{"compound": "ordered GaTe₀.₅Se₀.₅", "system": "cadmium substitutional on gallium (next to 1 Ga and 3 Te) in a sheet, 12.5% Cd substitution", "method": "DFT (PBEsol)", "remark": "doubtful", "work function [eV]": 5.49}
{"compound": "famatinite-type Cu₃SbSe₄", "system": "(100) slab, slab thickness = 5.6 Å", "method": "DFT (PBEsol)", "work function [eV]": 5.16}
{"compound": "TaNbC", "space_group": "P3m1", "system": "(11-20) surface, 7.8 Å film", "method": "DFT (PBE)", "work function [eV]": 3.50}
{"compound": "TiGeSi", "space_group": "F222", "system": "(110) surface, 4.2 Å film", "method": "DFT (PBE)", "remark": "doubtful", "work function [eV]": 3.88}
{"compound": "B20 RuGe", "system": "(001) slab, slab thickness = 4.8 Å", "method": "DFT (PBEsol)", "remark": "doubtful: the cells may differ in a second way, such as a distortion that only some of them made, so their differences needn't come from the stated change", "work function [eV]": 4.80}
{"compound": "MnP-type PtSi", "system": "(100) slab, slab thickness = 5.6 Å", "method": "DFT (PBEsol)", "work function [eV]": 5.20, "measured": "PtSi (Pnma): work function = 4.97 eV"}
{"compound": "HfTa2C3", "space_group": "I4/mmm", "system": "(001) surface, 6.7 Å film", "method": "DFT (PBEsol)", "work function [eV]": 3.57}
{"compound": "HfMo", "space_group": "Cmmm", "system": "(010) surface, 12.3 Å film", "method": "rev-vdW-DF2", "work function [eV]": 4.19}